- dissociation of H from adsorbed AlH₂(N(CH₃)₃), leaving AlH(N(CH₃)₃)* with H* also adsorbed, on the Al/Ru-terminated (110) facet of RuAl: harmonic transition-state theory on rev-vdW-DF2 (remark: this method missed its lab check on barriers) log10 of the forward rate constant in s⁻¹ at 200 °C 13.0, log10 of the forward rate constant in s⁻¹ at 300 °C 13.1, log10 of the forward rate constant in s⁻¹ at 400 °C 13.1, log10 of the reverse rate constant in s⁻¹ at 300 °C, per site at unit coverages 12.6
- 4H-SiC (space group P63mc), Cl on C's site next to Ga on Si's site, in its lowest form at each charge: r2SCAN meta-GGA (remark: not checked against measurements) charge-state +2 relaxation volume, Fermi level pinned to the valence band edge 13.7 Å³, charge-state +2 relaxation volume, Fermi level pinned to the conduction band edge 14.4 Å³, strain derivative of the defect formation energy, dE_f/dε, for biaxial tension in the (001) plane, q = +2, E_F at the VBM -423 meV/%, rate of change of the formation energy with uniaxial-stress tensile strain along [100], q = +2, Fermi energy at the valence band edge, lowest value over orientations -188 meV/%, formation energy change per unit tensile strain under [100] uniaxial stress, highest value over orientations, q = +2, E_F at the valence band maximum -159 meV/%
- α-cristobalite SiO2(101) with 4.9 single silanols per nm², reaction Zn-O-H* + ZnEt2 → Zn-O-ZnEt* + C2H6 (next cycle's ligand exchange; following O-H* + ZnMe2 → O-ZnMe* + CH4 and then O-ZnMe* + H2O → O-Zn(OH)* + CH4; the grafted Zn is bonded to one O and one OH of the surface), 1.63 nm² cell: RPBE//r2SCAN+rVV10 (remark: not checked against measurements; the reference surface relaxed to a lower form) E_ads before reaction (negative = bound) 0.58 eV, energy of the separated products relative to the separated reactants -0.64 eV, energy of the adsorbed products relative to the separated reactants, prior to desorption -0.38 eV, energy required to desorb the gaseous product -0.26 eV
- ordered Mg₀.₁₂₅Zn₀.₈₇₅Se (space group F4̄3m, cubic), substitutional Re on the Mg site (ReMg), alloy with an ordered atomic arrangement: r2SCAN meta-GGA (remark: the spin is unsure) number of unpaired spins in charge state +3 2, number of unpaired spins in charge state +2 1, number of unpaired spins in charge state +1 0.0, local magnetic moment on the Re atom in charge state +3, within its PAW sphere 1.38 μ_B, local magnetic moment on the Re atom in charge state +2, within its PAW sphere 0.74 μ_B
- loss of H⁺ and H₂O from [Fe(C₂H₇NO)(H₂O)₄]²⁺ to give [Fe(C₂H₇NO)(OH)(H₂O)₂]⁺ in aqueous solution, ligand, in any protonation state: ethanolamine: ωB97M-V/SMD//B3LYP-D4 with no outer waters and a literature proton hydration energy (remark: this method missed its lab check; the method's mean absolute error on like measurements is 4.1 log units) negative base-10 logarithm of the acid dissociation constant at 25 °C 7.5, ΔG°_rxn(25 °C) 42.8 kJ/mol
- amorphous In-Ga-Zn oxide (In:Ga:Zn = 3:1:2), In atom (bonded to 5 O; 3.50 Å from the defect) at an O vacancy (charge +2; the missing O was bonded to 2 In, 1 Ga and 1 Zn; nearest metals In at 2.0 Å, Ga at 2.1 Å, In at 2.6 Å, Zn at 2.8 Å and Zn at 3.2 Å): LAK on r2SCAN geometries (remark: such values missed their lab check, which had only other elements; a learned potential made the glass; includes a lasting rearrangement of the glass; the sign means little, as η is near 1) C_Q(¹¹⁵In) -134 MHz
- bare Ta(110), Cl atom (in Cl3Ta; bonded to Ta) of reacted TaCl5 (split into Cl3Ta (on Ta) and 2 × Cl (on Ta)), coverage 0.81 per nm²: r2SCAN ΔSCF on r2SCAN+rVV10 geometries (remark: not checked against measurements; other products may be lower) ΔE_B(Cl 2p3/2) + Φ(adsorbate-free surface), relative to the average over 5 Cl bonded to Ta in gaseous TaCl₅ -2.45 eV, initial-state part of the Cl 2p3/2 shift (relative to Cl bonded to Ta in gaseous TaCl5, a mean over 5 such atoms, after adding the adsorbate-free surface's work function) -0.34 eV, final-state (screening) part of the Cl 2p3/2 shift (relative to Cl bonded to Ta in gaseous TaCl5, a mean over 5 such atoms, after adding the adsorbate-free surface's work function) -2.11 eV
- Ni3Si (space group Pm-3m), dissolved Ta, rich limits set by the pure elements or spontaneous vacancies, ignoring other compounds: optB86b-vdW on r2SCAN geometries (remark: not checked against measurements; a lower, disordered structure isn't counted; this route is in doubt) equilibrium activation energy for diffusion by the interstitial mechanism, relative to its most stable site (Ni-rich limit) 6.85 eV, equilibrium activation energy for diffusion by the interstitial mechanism, relative to its most stable site (Si-rich limit) 5.24 eV
- cubic yttrium oxide, defect pair of substitutional Ge on the Y site and an Y monovacancy (GeY–VY), charge -1, spin 1/2, on the Y site with 6 O at a mean 2.28 Å and the Y site with 6 O at a mean 2.28 Å, about C1 symmetry, nucleus: O with 1 Ge at 1.81 Å and 3 Y at 2.42 to 2.50 Å, 2.89 Å from the atom with the most spin: DD-PBE0 on HSE06 geometries (remark: this charge is never the stable one) isotropic hyperfine parameter a for ¹⁷O -2.20 MHz, ¹⁷O anisotropic HFCC A_aniso (A∥ = A_iso + 2A_aniso) -3.48 MHz, ¹⁷O C_Q -5.12 MHz, spin density integrated over the atom's Voronoi cell 0.016 electrons
- clean MgO(100) surface, etch step NF3(g) → F (on 1 Mg) + NF2 (on 3 Mg and 1 O), with the surface's O-Mg and Mg-O parted (NF3 breaking its N-F bond), 1.41 nm² slab model: HSE06-D3(BJ)//r2SCAN+rVV10 (remark: not checked against measurements) E_ads of the reactant (negative if bound) -0.29 eV, relative energy of the product (separated reactants = 0) -0.61 eV
- amorphous Ga-Zn oxide (Ga:Zn = 5:1), Ga atom (bonded to 4 O; 3.51 Å from the defect) at an O vacancy with one H 2.2 Å away (charge -1; as H on metal; the missing O was bonded to 2 Ga and 1 Zn; the metals nearest to the vacant site are Ga at 1.4 Å, Ga at 1.6 Å, Zn at 2.4 Å, Ga at 2.7 Å and Zn at 3.1 Å): LAK on r2SCAN geometries (remark: such values missed their lab check; a learned potential made the glass; metals trap two of the electrons) ⁷¹Ga QCC (C_Q) 17.8 MHz
- Ge(110) surface with each topmost Ge atom bonded to one H atom, etch step (*Ge)GeF3 + H2O(g) → *GeH + GeF3(OH)(g) (H2O breaking the last Ge-Ge back bond; once the site has reacted with 2 HF), 1.36 nm² slab model: r2SCAN+rVV10 (remark: its k-points omit Γ, so the gap may be too wide; may include the relief of strain in an etched pit; other bonds change too) highest occupied energy level of the slab relative to vacuum after the reaction step and removal of any gaseous product -5.01 eV, E_LUMO of the reacted slab (E_vac = 0, any gas product removed) -2.83 eV
- amorphous Al2O3 on amorphous In3GaZn2O8, O atom (bonded to 3 Al at 1.79 to 1.94 Å; 4.3 Å from the defect's centre; 4.4 Å into the amorphous Al2O3 from the other interface) at an O vacancy (charge +2; 3.3 Å into the amorphous Al2O3 from the interface) in a stack: HSE06 ΔSCF (remark: atoms' shifts narrowly missed their lab check; one small model of the interface; includes a wider rearrangement of the stack) ΔE_B(O 1s) relative to the same atom in the defect-free system 1.53 eV
- clausthalite (lead selenide), interstitial Ru (Ruᵢ): HSE06 hybrid DFT (remark: a lower state may be missing; this method missed its lab check) lower end of the stable charge-state range 0.00 e
- ligand-exchange pathway from Co(CH₂CHCH₂)(CO)₃ + TiCl₄ to CoCl(CO)₃ + Ti(CH₂CHCH₂)Cl₃ in the gas phase: ωB97X-D3(BJ) relative entropy ΔS of the singlet TS in step 1 of 2 at 298 K and 1 bar (separated reactants as zero) -153.7 J/(mol K), ΔE_ZPE (separated reactants → transition state of singlet step 1 of 2) -1.9 kJ/mol
- one Mg atom on free-standing single-layer 1T-PtSe₂ with one Pt atom removed, relaxed adsorption geometry, approach from above: r2SCAN+rVV10 q_Bader(Mg) 1.35 e, shortest Mg-Se distance 2.56 Å